Crystal & Symmetry & System & Method & Result \\
\hline
dihafnium nitride & Pnnm, No. 58 & (001) slab, 4.8 Å film & HISS+SOC & average DOS within approximately ±0.2 eV of the Fermi level 0.661 states/eV per atom \\
Au$_5$Ni & - & (100) slab, about 13 Å thick ({100} on the underlying tetragonal axes) & GGA-PBEsol & average DOS within approximately ±0.2 eV of the Fermi level 0.557 states/eV per atom \\
AlPdCoSc & F$\bar{4}$3m, No. 216 & (110) slab, 4.3 Å film & r2SCAN meta-GGA & average DOS within approximately ±0.2 eV of the Fermi level 0.569 states/eV per atom; spin polarization near the Fermi level -26.32 %; largest local spin magnetic moment μ$_{spin}$ 1.053 μ_B \\
Cu$_5$Co$_3$ & R$\bar{3}$m, No. 166 & (11$\bar{2}$0) slab, 6.2 Å film & r2SCAN meta-GGA & average DOS within approximately ±0.2 eV of the Fermi level 0.436 states/eV per atom; largest local spin magnetic moment μ$_{spin}$ 2.111 μ_B \\
NbTi$_2$Ge$_6$ & - & (001) slab, about 14 Å thick ({0001} on the underlying hexagonal axes), with Hf for the outermost Ti & GGA-PBEsol & average DOS within approximately ±0.2 eV of the Fermi level 0.535 states/eV per atom \\
AlNi$_2$Mg & P4/mmm, No. 123 & - & DFT-LDA & average DOS within approximately ±0.2 eV of the Fermi level 0.516 states/eV per atom; average Fermi velocity 5.104 10⁵ m/s \\
In$_4$Rh$_3$ & R$\bar{3}$m, No. 166 & - & r2SCAN meta-GGA & average DOS within approximately ±0.2 eV of the Fermi level 0.477 states/eV per atom \\
GaAgScLa & F$\bar{4}$3m, No. 216 & - & r2SCAN+SOC & average DOS within approximately ±0.2 eV of the Fermi level 0.832 states/eV per atom; average Fermi velocity 2.321 10⁵ m/s \\
RhIrTi$_4$ & P4/mmm, No. 123 & (101) slab, 5.8 Å film & SG4 & average DOS within approximately ±0.2 eV of the Fermi level 1.063 states/eV per atom \\
VZrHfS$_6$ & R3, No. 146 & two-dimensional crystal, 1 layer & rMS-RPBEl & average DOS within approximately ±0.2 eV of the Fermi level 0.342 states/eV per atom; spin polarization near the Fermi level 98.41 %; largest local spin magnetic moment μ$_{spin}$ 1.174 μ_B \\
IrSc$_2$Mg & Fm$\bar{3}$m, No. 225 & - & sX-LDA & average DOS within approximately ±0.2 eV of the Fermi level 0.662 states/eV per atom \\
Fe2Pt2PdNi & Cm & (010) surface, 5.7 Å film & r2SCAN meta-GGA & average DOS within approximately ±0.2 eV of the Fermi level 0.736 states/eV per atom; spin polarization near the Fermi level -69.07 %; largest local spin magnetic moment μ$_{spin}$ 3.537 μ_B \\